monoclinic ZrO2 (P21/c), interstitial H, charge +1, C1 symmetry, atom: the defect's H, with 1 O and 1 Zr as neighbours by DFT-r2SCAN => valence angle ∠(O–H–Zr) 68 °, H...O separation to the closest acceptor toward which the O-H bond is directed 1.95 Å, O···O separation in the O–H···O contact with the nearest acceptor that the bond faces 2.62 Å, ∠O–H···O (nearest acceptor faced by O–H) 124 °